[PBE0-D3(BJ)/SMD//B3LYP-D4] aqueous cleavage of the Si-O bond of Si(OH)2-O in the ring Si(OH)2O(Si(OH)2O)2 (a cluster model of strained SiO2) by acid hydrolysis with H3O⁺, 3 further explicit waters, etchant at 1 mol/L, associative path (remark: this method missed its lab check; the change with temperature is unreliable; probably too high, as the hydronium must stay beside the bond): log10 of the Eyring rate constant per bond (s⁻¹) at 80 °C and 1 M etchant = -2.4, log10 of the Eyring rate constant per bond (s⁻¹) at 160 °C and 1 M etchant = -1.6